Simulation summary

crystal	symmetry	system	method	formation enthalpy [eV/atom]
Sr0.75Ba0.25Cu2Ga	R-3m, no. 166	randomly mixed alloy	DFT-r2SCAN	-0.27